Mg2ZnO3 (P-3m1), neutral Zn-on-Mg antisite, 24-atom cell | DFT-PBEsol | theoretical width of the largest electronic gap close to E_F: 2.581 eV | theoretical gap between the highest occupied and lowest unoccupied levels: 2.581 eV
orthorhombic AgTaS₃ (Cmcm) | DFT-PBEsol | average DOS within approximately ±0.4 eV of the Fermi level: 0.064 states/eV per atom